Simulation summary

Formula & Symmetry & Case & Method & Workfunction [eV] & lab value \\
\hline
(110) In2LiPt surface & No. 225 & - & r²SCAN+rVV10 & 3.84 & - \\
ScAg3Hg2 & C2/m & (001) surface & r2SCAN & 4.17 & - \\
Nb3ReOs & R-3m & (0001) surface & r2SCAN & 3.35 & - \\
KLa2Te3 & P63/mmc & (10-10) surface & r²SCAN+rVV10 & 2.72 & - \\
scandium monocarbide (ScC) & No. 62 & (010)-oriented surface & r2SCAN & 3.71 & - \\
(041) PdSn6Y2 surface & No. 65 & - & r2SCAN & 3.99 & - \\
Zr6Ni7Sn6 & C222 & (001) surface & r2SCAN & 3.83 & - \\
(0001) C2Lu2O4Zr3 surface & No. 164 & - & r2SCAN & 3.64 & - \\
PdAlTe2 & P-3m1 & (0001) surface & r²SCAN+rVV10 & 3.72 & - \\
(010) As4Co2Ge2Os surface & No. 14 & no spin & r2SCAN & 4.67 & - \\
C40 NbSi2 & P6222 & (0001) surface & r2SCAN & 4.03 & NbSi2 (P6222): work function = 4.18 eV (298 K) \\
(101) CoPV surface & No. 62 & - & r2SCAN & 4.15 & - \\
(10-11) MgN4Ta2Ti surface & No. 164 & - & r2SCAN & 3.76 & - \\
(01-12) Au2Ca3Ni3 surface & No. 166 & no spin & r2SCAN & 2.71 & - \\
(311) MgCu2-type Zn2Zr surface & - & - & r2SCAN & 3.95 & - \\
(012) CoSiTa surface & No. 62 & no spin & r2SCAN & 4.38 & - \\
TaPt3 & Pmmn & (010) surface & r2SCAN & 5.11 & - \\
(40-1) C2Lu3 surface & No. 12 & - & r2SCAN & 3.15 & - \\
(310) Ni5Pd7 surface & No. 12 & - & r2SCAN & 4.84 & - \\
(011) BLaPd4 surface & No. 62 & - & r2SCAN & 3.10 & - \\
SrCe2O4 & Cmcm & (001) surface & r2SCAN & 2.68 & - \\
NbN & Fm-3m & (100) surface & r2SCAN & 3.00 & NbN (Fm-3m): work function = 4.72 eV (MOCVD film, few at.% C and O) \\
SrPtSb & P-6m2 & (11-22) surface & r2SCAN & 3.73 & - \\
(001) S4Sb3Ti2 surface & No. 2 & - & r²SCAN+D3 & 5.69 & - \\
(11-21) ReV2 surface & No. 164 & - & r2SCAN & 4.07 & - \\
(0001) HfKN4Ta2 surface & No. 164 & - & PBEsol & 2.18 & - \\
(11-20) Al2Hf2Ir3LiRu2SiZr surface & No. 156 & - & r2SCAN & 3.70 & - \\
(110) L12 GaPt3 surface & No. 221 & - & r2SCAN & 5.05 & - \\
(314) IrV7 surface & No. 139 & - & r2SCAN & 3.98 & - \\
(210) alpha-dicobalt silicide surface & - & - & r2SCAN & 4.81 & - \\
Na2LaInPb4 & I4/mmm & (103) surface & r²SCAN+rVV10 & 3.52 & - \\
(100) OOs2Ti4 surface & No. 227 & - & r2SCAN & 3.68 & - \\